Computed values

- GaInO3 (R32, #155), -2.4% (0001) biaxial strain: DFT (PBE) average in-plane stress (σxx + σyy)/2 (tensile > 0) -8.918 GPa
- Sc6InN7 (R-3m), +3% biaxial strain in the (0001) plane, other dimensions held: DFT (PBEsol) average in-plane stress (σxx + σyy)/2 (tensile > 0) 13.88 GPa
- tetragonal BMo, -2.4% (001) biaxial strain: DFT-LDA average in-plane stress (σxx + σyy)/2 (tensile > 0) -17.59 GPa
- K2NbO6Ta (R3m, #160), ε_biax = -4.5% in the (11-20) plane, all other strains zero: r2SCAN meta-GGA average in-plane stress (σxx + σyy)/2 (tensile > 0) -25.08 GPa
- Cu4ScY3 (Im-3m, #229), +3% (001) biaxial strain: r2SCAN meta-GGA average in-plane stress (σxx + σyy)/2 (tensile > 0) 3.815 GPa
- Hf5S6Se4 (Cm, #8), ε_biax = -3% in the (001) plane, all other strains zero: PBE+D3(BJ) average in-plane stress (σxx + σyy)/2 (tensile > 0) -5.462 GPa
- HfTiO4 (Pmmm), -1% biaxial strain in the (001) plane: r2SCAN meta-GGA average in-plane stress (σxx + σyy)/2 (tensile > 0) -6.455 GPa
- GeN4Si2 (Pm, #6), -1% (100) biaxial strain: DFT (PBEsol) average in-plane stress (σxx + σyy)/2 (tensile > 0) -4.181 GPa
- As4Ca3In2 (Pnnm, #58), -1.5% (010) biaxial strain: DFT (PBEsol) average in-plane stress (σxx + σyy)/2 (tensile > 0) -1.686 GPa
- AlIn5N6 (R3, #146), -3.6% (0001) biaxial strain: DFT (PBE) average in-plane stress (σxx + σyy)/2 (tensile > 0) -10.54 GPa
- AlGa3In2Sb6 (Pmm2, #25), -2.4% (100) biaxial strain: DFT (PBEsol) average in-plane stress (σxx + σyy)/2 (tensile > 0) -2.175 GPa
- CrCuS2 (R3m, #160), +3% (0001) biaxial strain: DFT (PBEsol) (remark: doubtful) average in-plane stress (σxx + σyy)/2 (tensile > 0) 4.413 GPa